Simulation summary

[PET-OMAD-S (machine-learned potential)] orthorhombic Cs2TlBr3 [No. 71]: average volume per atom = 42.4 Å³/atom
[evGW0@PBEsol] RbAuS2O8 [P-1]: calculated electronic band gap = 5.09 eV
[GGA-PBEsol] hexagonal TiCoGe [No. 189], P = 2.5 GPa: average volume per atom = 13.1 Å³/atom
[GW (G0W0 from r2SCAN)] tetragonal Tl2MnSnTe4 [No. 121]: calculated electronic band gap = 1.07 eV
[r2SCAN meta-GGA] monoclinic MgAg2MnO4 [No. 10], -2.25% biaxial strain parallel to (001), zero out-of-plane strain: magnetic moment per atom = 0.38 μB/atom
[GGA-PBEsol] orthorhombic Cu2CdGeS2Te2 [No. 40], +2.4% equibiaxial strain in (100): D(E) averaged from about 0.4 eV below to about 0.4 eV above EF = 0.222 states/eV per atom, E(ε) − E(0) = 8.512 meV/atom, ⟨σ∥⟩ (tension positive) = 2.310 GPa
[GGA-PBEsol] tetragonal AgNi [No. 123]: average volume per atom = 13.5 Å³/atom
[GGA-PBEsol] orthorhombic InAl3PAs3 [No. 25]: average volume per atom = 23.5 Å³/atom
[WC] tetragonal TiNbSb [No. 139] (remark: doubtful: it includes the strain energy of another functional's geometry): energy relative to the I4mm phase = -59.69 meV/atom
[HSE06 hybrid DFT] tetragonal CaLaCo4Ge4 [No. 123]: formation energy per atom = -0.33 eV per atom
[HSE06 hybrid DFT] rhombohedral In2Al5Sb6As [No. 160], -1.5% equibiaxial strain in (0001): out-of-plane strain normal to (0001) = 0.811 %
[r2SCAN meta-GGA] trigonal Ti3Ta2AlC2 [No. 156]: density = 8.050 g/cm³, mean nearest-neighbor separation = 2.335 Å, cell parameter a = 3.052 Å, lattice parameter c = 14.23 Å, average distance from the Ti site to its first coordination shell = 2.718 Å
[r2SCAN meta-GGA] orthorhombic Sr2Bi2Se7 [No. 74]: calculated electronic band gap = 0.00 eV
[GGA-PBEsol] cubic LiHfIrSn [No. 216]: formation energy per atom = -0.78 eV per atom
[HSE06 hybrid DFT] IrPtNi4Si6 [Pmm2]: D(E) averaged from about 0.4 eV below to about 0.4 eV above EF = 0.165 states/eV per atom
[r2SCAN meta-GGA] zircon-type LuAsO4: strong-absorption edge at α = 10 × 10⁴ cm⁻¹ = 5.828 eV, reflectance at 589 nm = 9.690 %, optical constant n at 589 nm = 1.904, absorption index k at 589 nm = 0.000, optical constant n at 193 nm = 2.360, absorption index k at 193 nm = 0.336
[r2SCAN meta-GGA] Sc3IrCu2Al3 [P-62m]: average volume per atom = 17.0 Å³/atom
[HSE06+D3] orthorhombic AuS2Cl [No. 20], [100] axis strained uniaxially by +1%: cell parameter a = 8.295 Å, b lattice parameter = 10.89 Å, density = 4.872 g/cm³, mean nearest-neighbor separation = 2.159 Å, shortest Au nearest-neighbour distance = 2.339 Å, distance from Au to its farthest first-shell neighbor = 2.474 Å
[rev-vdW-DF2] monoclinic LiH3NBr [No. 4] (remark: doubtful): directionally averaged hole effective mass (harmonic mean) = 1.466 m_e
[PET-OMat-S (machine-learned potential)] tetragonal WCoPt2 [No. 123] (remark: not the ground state): average volume per atom = 14.4 Å³/atom
[r2SCAN meta-GGA] NdGeSi [Cmcm]: formation energy per atom = -0.55 eV per atom
[B3PW91] trigonal LaGdGeN2O2 [No. 156]: magnetic moment per atom = 1.00 μB/atom
[PET-OMat-S (machine-learned potential)] orthorhombic AgZn5 [No. 65] (remark: without LO-TO splitting): maximum zone-center phonon frequency (no LO-TO splitting) = 166 cm-1
[rVV10] monoclinic C7H5BrO2 [No. 4]: formation energy per atom = -0.30 eV per atom